Simulation summary

Task: estimate the transition-state theory on HSE06-D3(BJ)//r²SCAN+rVV10 result for ethanol adsorbed on OH-terminated amorphous TiO₂ (4.1 OH nm⁻²) (1.46 nm² slab cell, gas phase at 10 Pa) (remark: not checked against measurements; one patch of a glass that a learned potential made).
Answer: log10 θ_mol,eq (fractional, non-reactive) at 250 °C -2.8

Q: What does DFT-PBEsol give for Cu diffusing interstitially in monoclinic HfO₂ in P2₁/c (path: the lowest for long-range travel, charge +2) (remark: a rival form or path lies close; the supercell may bias an open shell's anisotropy; not checked against measurements)?
A: The strain derivative of the migration barrier for biaxial strain in the (001) plane (tensile positive) is -36 meV/% and the change in migration barrier per unit tensile strain, uniaxial stress along [100] is 37 meV/%.

Q: What does DFT-r2SCAN give for interstitial H at the Σ7 (321)[-111] symmetric tilt grain boundary in CsCl-type RuAl (1.0 solute atoms per nm²)?
A: The min. H-Ru interatomic distance, d_min is 1.73 Å, the min. H-Al interatomic distance, d_min is 1.93 Å, the Bader charge on the hydrogen solute is -0.42 e and the change in grain boundary normal expansion with respect to the clean boundary is 0.05 Å.

Task: estimate the r²SCAN-D4//ωB97X-D3(BJ) result for the reaction Co(CO)(NO)(PF₃)(g) + e⁻ → Co(NO)(PF₃)(g) + CO⁺(g) + 2e⁻ (remark: not checked against measurements).
Answer: thermodynamic threshold energy at 0 K 15.88 eV

Task: estimate the r²SCAN with semicore states result for an O atom (bonded to 1 In and 2 Ga at 1.83 to 2.15 Å) in amorphous In-Ga oxide (In:Ga = 1:2) (defect-free, quenched sample 2) (remark: such values missed their lab check; a learned potential made the glass).
Answer: electric quadrupole coupling constant C_Q of the O-17 nucleus 6.26 MHz

Q: What does DFT-r2SCAN give for Cd on Si's site in α-quartz SiO2 in P3221 (net spin 4 μB at charge +2 and 3 μB at charge +1, in a metastable form at charge +1) (remark: the same atoms are lower as another defect; the spin is unsure; one charge would lose its carrier to a band; this method missed its lab check)?
A: The trap level E_t − E_v (+/2+) is -0.64 eV and the trap depth E_c − E_t (+/2+) is 7.24 eV.

Task: estimate the r²SCAN + Landauer transport result for the fcc Rh(111) / Os2Al3-type Ru2Al3(110) junction (listed from the bottom up, matched at 15:3 surface cells, strained by up to 1.5%, each crystal's close-packed rows turned from the last one's by 25°) (remark: this method missed its lab check on sharp joins of pure metals; an idealized interface; it has moments that may be an artifact).
Answer: specific resistance 1.93 fΩ m², average electron reflection coefficient, incident from the bottom Rh 85.6 %, average electron reflection probability on incidence from the upper Ru₂Al₃ 38.0 % and Landauer conductance per unit area 0.3201 ×10¹⁵ S/m²

Q: What does rev-vdW-DF2 give for an ordered monolayer of the carboxylic acid C12H24O2 (R-COOH → RCOO* + ½ H2, R = undecyl) on bare Co(0001) surface (grafting density 3.81 molecules/nm², 1 per simulation cell) (remark: this kind of calculation missed its lab check; such tilts were far too large)?
A: The chain tilt angle from the surface normal is 48 °.

Q: What does rev-vdW-DF2 give for the reaction H2O* + I* → HI* + OH* on Si-terminated tetragonal MoSi2(112)?
A: The oxygen-hydrogen distance in the activated complex (bond being broken) is 1.35 Å, the H-I bond length in the transition state (forming bond) is 1.82 Å, the magnitude of the TS imaginary frequency with the slab atoms held fixed is 406 cm⁻¹, the q_ads(TS), net Bader charge is -0.76 e and the zero-point energy correction to the forward activation energy is -0.16 eV.

Task: estimate the transition-state theory on rev-vdW-DF2//r²SCAN+rVV10 result for isopropoxodimethylaluminium adsorbed on a full inhibitor layer of acetylacetone (enol) (bound by Hacac → C5H7O2* + ½ H2; 2.7 per nm²), less one molecule per cell, on clean Cu(111) surface (1.48 nm² of surface per supercell) (remark: not checked against measurements; with estimated vibrations).
Answer: Arrhenius parameter E_a of molecular desorption at 250 °C 1.51 eV, log10 of the rate coefficient for molecular desorption in s⁻¹ at 150 °C 0.8, log10 of the rate coefficient for molecular desorption in s⁻¹ at 250 °C 4.3 and log10 of the rate coefficient for molecular desorption in s⁻¹ at 350 °C 6.6

Task: estimate the ωB97X-D3(BJ) result for gaseous PbI3⁻ (singlet, anion of: lead triiodide).
Answer: harmonic wavenumber of normal mode 1 of 6 in order of increasing frequency 42 cm⁻¹, harmonic wavenumber of normal mode 2 of 6 in order of increasing frequency 43 cm⁻¹, harmonic wavenumber of normal mode 3 of 6 in order of increasing frequency 53 cm⁻¹, harmonic wavenumber of normal mode 4 of 6 in order of increasing frequency 150 cm⁻¹, harmonic wavenumber of normal mode 5 of 6 in order of increasing frequency 151 cm⁻¹ and harmonic wavenumber of normal mode 6 of 6 in order of increasing frequency 160 cm⁻¹

Q: What does r²SCAN+rVV10 give for a short-circuited Fe(001)/BaTiO₃(001)/Fe(001) capacitor with a tetragonal P4mm film (17 cation planes thick, ending in TiO2, bcc Fe strained to fit the film, abrupt single-domain model, planes counted from the interface that the polarization points away from) (remark: not checked against measurements)?
A: The DOS at the Fermi level in cation layer 7 is 0.017 per eV per cation, the DOS at the Fermi level in cation layer 8 is 0.00033 per eV per cation, the DOS at the Fermi level in cation layer 9 is 0.031 per eV per cation, the DOS at the Fermi level in cation layer 10 is 0.00059 per eV per cation, the DOS at the Fermi level in cation layer 11 is 0.060 per eV per cation and the DOS at the Fermi level in cation layer 12 is 0.0010 per eV per cation.

Task: estimate the DFT-r2SCAN result for Co migration by the interstitial mechanism in W in Pm-3n.
Answer: Bader charge on Co at the saddle point -0.80 e, transition-state cobalt magnetic moment 0.0 μ_B, defect relaxation volume in the saddle-point configuration 14.7 Å^3 and closest Co-W contact in the saddle-point configuration 2.06 Å

Q: What does DFT-r2SCAN give for a freestanding (110) thin film (t = 3.04 nm) of NiAl in Pm3̄m (15 atomic layers thick, top surface covered by an ordered nitrogen overlayer at 8.6 atoms nm⁻², T = 300 K, current ∥ [001]) (remark: not checked against measurements; the adsorbed layer is unstable against desorbing as molecules)?
A: The ballistic conductance per unit width for a Fermi level shift of -0.2 eV is 32.9 G₀/nm, the ballistic conductance per unit width for a Fermi level shift of -0.1 eV is 32.8 G₀/nm, the ballistic conductance per unit width for a Fermi level shift of +0.1 eV is 30.6 G₀/nm and the ballistic conductance per unit width for a Fermi level shift of +0.2 eV is 29.4 G₀/nm.

Task: estimate the DFT-HSE06 result for an O atom (bonded to 1 H at 0.96 Å and 3 Hf at 2.18 to 2.28 Å; bonded to the added H; 4.5 Å into the monoclinic HfO2 from the interface) at interstitial H (charge +1; 4.8 Å into the monoclinic HfO2 from the interface) in a stack of (001)-oriented monoclinic HfO₂ on amorphous SiO₂ (remark: one small model of the interface).
Answer: IAO-derived net atomic charge q(O) in the ground state -0.73 e

Task: estimate the r²SCAN + spin-orbit coupling result for SrPdIn₂ in Cmcm (r2SCAN-relaxed structure, a < c < b).
Answer: ρλ along the a axis at constant λ 20.1 ×10⁻¹⁶ Ω m², product of bulk resistivity and electron mean free path for current along b, with constant mean free path 23.0 ×10⁻¹⁶ Ω m², product of bulk resistivity and electron mean free path for current along c, with constant mean free path 15.2 ×10⁻¹⁶ Ω m² and constant-mean-free-path ρλ (harmonic mean over the three principal axes) 18.9 ×10⁻¹⁶ Ω m²